Calculated properties

According to MS-PBEl, a (100) surface slab of LaIrGeN (about 10 Å thick, orientation given in the ordered crystal's axes, with palladium in place of the outermost iridium) has a density of states within about 0.2 eV of the Fermi level of 0.384 states/eV per atom.

According to r2SCAN+SOC, the hexagonal Ta2N (10-11) surface (P-31m) (film thickness 6.7 Å) has a density of states within about 0.2 eV of the Fermi level of 0.621 states/eV per atom.

According to DFT (PBEsol), the BaAg3In (100) surface (I4mm) (film thickness 5.0 Å) has a density of states within about 0.2 eV of the Fermi level of 0.498 states/eV per atom.

At the DFT (PBEsol) level, the (11-20) surface of IrCo2Pt (R-3m) (5.3 Å film) shows a density of states within about 0.2 eV of the Fermi level of 1.502 states/eV per atom, a spin polarisation near the Fermi level of -30.66 % and a largest spin moment on one atom of 1.953 μB.